Computed values

When InAlO₃ [#161] is calculated with PBEsol, the cell length a is 5.150 Å, the c-axis length is 13.34 Å, the calculated density is 6.172 g/cm³, the mean distance to the closest neighbouring atom is 1.935 Å and the average bond length from Al to its 6 closest atoms is 1.938 Å.
As measured, SnO (P4/nmm) has an electron affinity of 3.8 eV (printed film about 4 nm thick, UPS). We ran rev-vdW-DF2 on a nanosheet of alpha-tin monoxide [#129] (1L) and found that its E_vac − E_CBM is 2.6 eV.
As measured, SiO2 (phase not stated) has an electron affinity of 0.9 eV. When a (110) slab of stishovite (silica) [#136] (d_slab = 5.9 Å) is calculated with HSE06@PBE, the E_vac − E_CBM is 3.3 eV.
We ran r²SCAN on the (010) surface of Ge2BiSbTe5 [Cm] (6.1 Å film) and found that its E_vac − E_CBM is 3.7 eV.
When a (010)-oriented Ta₂NbP₃ surface [#38] (d_slab = 9.9 Å) is calculated with PBE (remark: doubtful: it includes the strain energy of another functional's geometry), the surface energy is 2.6 J m⁻².
We ran r²SCAN on Ge_Ga (site 1 of 2) in ordered Ga₀.₄Al₀.₆As [#8] (on 1 of 6 sublattice sites) (remark: doubtful) and found that its cell length a is 6.988 Å and its c-axis length is 16.52 Å.
When a nanosheet of W₃S₄Se₂ [#8] (thickness of 2 layers) is calculated with LDA, the harmonic mean of the directional hole effective masses is 0.967 m₀.
We ran LDA on CdNiO₂ [#156] and found that its near-Fermi-level density of states (DOS, window half-width ≈ 0.2 eV) is 0.638 states/eV per atom, its Fermi velocity averaged over the Fermi surface is 1.794 10⁵ m/s, its spin polarization near the Fermi level is -65.39 % and its largest atomic spin magnetic moment is 1.326 μB.
When a (101)-oriented phi-AgIn₂ surface [#140] (d_slab = 11.1 Å) is calculated with PW91 (remark: doubtful: it includes the strain energy of another functional's geometry), the surface energy is 0.4 J m⁻².
We ran PBEsol on a neutral Na vacancy in Na3AgIn2 [Fd-3m] (24-atom cell) (remark: doubtful: the average over energy may be far from the value at the Fermi level itself, and can even change the other way) and found that its near-Fermi-level density of states (DOS, window half-width ≈ 0.4 eV) is 0.333 states/eV per atom.
When the (11-20) surface of wurtzite ZnS [P63mc] (7.7 Å film) is calculated with PBE, the surface energy is 0.4 J m⁻².
When YSc₂Al₂N₅ [#12] is calculated with PBE, the shortest interatomic distance is 2.057 Å.
We ran vdW-DF on MgCdZn₂O₄ [#38] and found that its computed energy gap is 1.0 eV.
When the (001) surface of W2MoSi6 [C222] (19.9 Å film) is calculated with HSE06, the computed energy gap is 0.0 eV.
We ran vdW-DF-cx on a (110)-oriented PtNiZn₂ surface [#47] (d_slab = 8.6 Å) (remark: doubtful: it includes the strain energy of another functional's geometry) and found that its surface energy is 2.1 J m⁻².
We ran LDA on a nanosheet of copper(II) selenide [#59] (thickness of 3 layers) and found that its E_vac − EF is 5.0 eV.
We ran PBEsol on a (100)-oriented TiVO₄ surface [#119] (d_slab = 3.7 Å) and found that its near-Fermi-level density of states (DOS, window half-width ≈ 0.2 eV) is 0.555 states/eV per atom, its spin polarization near the Fermi level is 68.68 % and its largest atomic spin magnetic moment is 0.497 μB.
We ran PBEsol on a (100)-oriented CoNiGeSi surface [#4] (d_slab = 9.2 Å) (remark: doubtful: it includes the strain energy of another functional's geometry) and found that its surface energy is 1.5 J m⁻².
When Co3FeNi2P4 [Pm] is calculated with PBEsol, the near-Fermi-level density of states (DOS, window half-width ≈ 0.4 eV) is 0.408 states/eV per atom, the spin polarization near the Fermi level is -23.88 % and the largest atomic spin magnetic moment is 0.764 μB.
When BaAl₂TiO₆ [#148] is calculated with PBEsol, the computed energy gap is 3.2 eV.
We ran PBEsol on Sb_Si in ordered TiSi₀.₅Ge₀.₅ [#51] (Sb doping level: 25%) and found that its near-Fermi-level density of states (DOS, window half-width ≈ 0.4 eV) is 0.745 states/eV per atom.
When Ga substituting for Si in SiSn [R-3m] (1 in 14) is calculated with PBE (remark: doubtful: it includes the strain energy of another functional's geometry), the substitution energy is 0.1 eV.
When the (11-20) surface of PdAu [R-3m] (8.5 Å film) is calculated with PBEsol, the mean distance to the closest neighbouring atom is 2.738 Å, the film thickness t from the outermost nuclear positions is 6.980 Å and the shortest interatomic distance is 2.699 Å.
When P_C (site 1 of 2) in ordered Si₁.₅Ge₀.₅C [#4] (on 1 of 8 sublattice sites) is calculated with PBE, the near-Fermi-level density of states (DOS, window half-width ≈ 0.4 eV) is 0.184 states/eV per atom.
We ran PBE on InAlS₃ [#161] and found that its me* is 0.13 m₀.
When a (110)-oriented Li₉Al₄ surface [#2] (d_slab = 4.3 Å) is calculated with PBEsol, the computed energy gap is 0.0 eV.
When a (001)-oriented rutile iridium oxide surface (d_slab = 7.9 Å) is calculated with WC, the near-Fermi-level density of states (DOS, window half-width ≈ 0.2 eV) is 0.838 states/eV per atom.
We ran PBE on a (010)-oriented α-gallium surface (d_slab = 15.5 Å) (remark: doubtful) and found that its near-Fermi-level density of states (DOS, window half-width ≈ 0.2 eV) is 0.502 states/eV per atom.
When V_O (q = 0) in infinite-layer CaCuO₂ (32-atom host supercell, chemical potentials taken from the elemental phases) is calculated with SevenNet-0 (machine-learned potential), the ΔEf is 2.0 eV.
When a (100)-oriented YVAl₆ surface [#107] (d_slab = 10.0 Å) is calculated with PET-OMat-S (machine-learned potential), the surface energy is 1.2 J m⁻².
We ran PBEsol on a (111)-oriented TaRu₃ surface [#221] (d_slab = 6.7 Å) and found that its E_vac − EF is 4.9 eV.
We ran PBE on a (101) film of NiFe (about 8 Å thick, with Mn for the outermost Fe) and found that its near-Fermi-level density of states (DOS, window half-width ≈ 0.2 eV) is 0.886 states/eV per atom, its spin polarization near the Fermi level is -45.58 % and its largest atomic spin magnetic moment is 3.530 μB.